{"formula": "trigonal Mg2SnP2", "sg": "#164", "xc": "DFT-r2SCAN", "net spin moment [μB per atom]": 0.00}